Calculated properties

crystal, symmetry, case, functional, remark, result
hydroxylated (-111) surface of monoclinic ZrO2 with 4.5 bridging OH groups per nm², -, "Cl atom (bonded to Zr of the surface; accepting 2 H bonds from O) of reacted SiMe3Cl (split into C3H9Si (on O) and Cl (on Zr)), coverage 0.75 per nm²", HSE06 ΔSCF on r2SCAN+rVV10 geometries, not checked against measurements; other products may be lower, ΔBE(Cl 2p3/2) relative to gas-phase (CH3)3SiCl (Cl bonded to Si) -2.69 eV
clean Mo(110), -, "reaction MoCl5 → MoCl4* + Cl* at a full inhibitor layer of ethanethiol (bound by EtSH → C2H5S* + ½ H2; 5.9 per nm²), less one molecule per cell,, 1.54 nm² cell, gas at 10 Pa", transition-state theory on r2SCAN+rVV10, "not checked against measurements; an unconfirmed saddle; the inhibitors move aside, over an unknown barrier; with estimated vibrations", "E_a(from adsorbed state, 400 °C) in the Arrhenius rate law 0.18 eV; log10 of the pre-exponential factor for the reaction from the adsorbed state in s⁻¹ at 400 °C 13.2; base-10 logarithm of the unimolecular rate constant from the adsorbed state in s⁻¹ at 400 °C 11.9; log10 of the backward rate constant (s⁻¹) at 400 °C 10.8; log₁₀ of the forward reaction rate per surface site (s⁻¹) at 400 °C, back reaction ignored 4.1"
adsorbed HF on β-Si3N4(10-10) with surface densities of 4.5 nm⁻² NH2 and 4.5 nm⁻² NH, -, "coverage 0.76 per nm², intact", rev-vdW-DF2//r2SCAN+rVV10, not checked against measurements, binding energy to the surface (negative if bound) -0.83 eV
Al, Fm-3m, "free-standing 1.13 nm thick (110) film, 8 atomic layers, 300 K, current along [001]", r2SCAN meta-GGA, not checked against measurements, ballistic-limit G/W (chemical potential shift Δμ = -0.2 eV) 18.1 G₀/nm; ballistic-limit G/W (chemical potential shift Δμ = -0.1 eV) 18.6 G₀/nm; ballistic-limit G/W (chemical potential shift Δμ = +0.1 eV) 18.4 G₀/nm; ballistic-limit G/W (chemical potential shift Δμ = +0.2 eV) 18.1 G₀/nm